Computed values

At the r²SCAN level, vanadium dioxide(R) (+3.6% shear deformation between [110] and [001]) shows a calculated Eg of 0.00 eV. Experiment gives unstrained VO2 (phase not stated) an optical gap of 0.6 eV (semiconducting low-temperature phase, approximate, gradual absorption edge, optical absorption).
At the r²SCAN level, rhombohedral BaSrRhSi (R3m, No. 160) (remark: doubtful) shows an avg. Fermi velocity vF of 2.703 10⁵ m/s.
At the HSE06 level, cubic Ni11Si5 (Pm-3m, No. 221) shows an atomic volume of 10.6 Å³ per atom.
At the HSE06 level, tetragonal KAcCl4 (P4/mmm, No. 123) shows a cell length a of 4.992 Å, a cell length c of 7.458 Å, a volumetric mass density of 3.644 g/cm^3 and a mean nearest-neighbor separation of 3.050 Å.
According to HSE06, monoclinic Li5PO5 (C2/m, No. 12) has a mean distance between the phosphorus site and the 6 closest atoms of 1.749 Å.
At the PBEsol level, spinel cobalt ferrite shows an electronic DOS in a window of about ±0.4 eV centered on the Fermi energy of 0.802 states/eV per atom, a spin polarization ratio near the Fermi energy of -93.22 % and a largest single-site spin moment (m_max) of 2.193 μB.
According to revTPSS, orthorhombic In2BiSbO8 (Immm, No. 71) (remark: doubtful: it includes the strain energy of another functional's geometry) has an E_f of -1.34 eV atom⁻¹.
At the BLYP level, trigonal Ti3Ni2Cu (P-3m1, No. 164) (remark: doubtful: it includes the strain energy of another functional's geometry) shows an E_f of -0.27 eV atom⁻¹.
According to MACE-MPA-0 (machine-learned potential), tetragonal SrCu2Ga2 (P4/nmm, No. 129) has a lowest zone-center optical phonon frequency (negative if imaginary) of 29.93 cm-1.
At the MACE-MPA-0+D3(BJ) (machine-learned potential) level, monoclinic Rb4IrO4 (C2/m, No. 12) (remark: without LO-TO splitting) shows an ω_max(Γ) of 641 cm-1.
At the LDA level, tetragonal K2CaH4 (I4/mmm, No. 139) (remark: without LO-TO splitting) shows an ω_max(Γ) of 1353 cm-1.
At the PET-OMAD-S (machine-learned potential) level, rhombohedral Sc2Y2GaSb5 (R-3m, No. 166) shows a bulk modulus of 63 GPa.